{"formula": "cesium hexafluoroosmate(V)", "sg": "R3̄", "xc": "DFT-r2SCAN", "energy of the next same-spin conduction band above the lowest conduction band [eV]": 0.01, "separation of the two highest valence bands in the VBM spin channel [eV]": 0.00}
{"formula": "CaLaCu", "sg": "Cmcm", "xc": "DFT-r2SCAN", "shear modulus [GPa]": 10.2, "Young's modulus E [GPa]": 27.1, "Poisson ratio": 0.33, "density [g cm⁻³]": 4.33, "bulk modulus [GPa]": 25.4, "universal anisotropy index A^U": 3.3}
{"formula": "LaAlS₃", "sg": "Pna2₁", "xc": "DFT-r2SCAN", "cell volume per atom [A^3/atom]": 23}
{"formula": "zinc sulphide", "sg": "P3m1", "xc": "DFT-r2SCAN", "stiffness matrix element C11 [GPa]": 133, "stiffness matrix element C12 [GPa]": 56.7, "stiffness matrix element C13 [GPa]": 45.1, "stiffness matrix element C33 [GPa]": 147, "stiffness matrix element C44 [GPa]": 30.7, "stiffness matrix element C14 [GPa]": -9.9}
{"formula": "KMnTc₂O₈", "sg": "P3̄m1", "xc": "DFT-r2SCAN", "average spin moment per Mn atom including induced moments [μ_B]": 3.99}
{"formula": "K3Er2ScSe6", "sg": "C2/m", "xc": "r²SCAN+rVV10", "electron effective mass m* [m_0]": 0.63}
{"formula": "K₂USnO₆", "sg": "Fm3̄m", "xc": "DFT-r2SCAN", "mean K Bader volume [Å³]": 17.0, "mean U Bader volume [Å³]": 13.9, "mean Sn Bader volume [Å³]": 10.0, "mean O Bader volume [Å³]": 14.2}
{"formula": "Sc₃Ge₇", "sg": "Cmmm", "xc": "DFT-r2SCAN", "real part of the dielectric function at 633 nm": -11, "imaginary part of the dielectric constant at a wavelength of 633 nm": 32}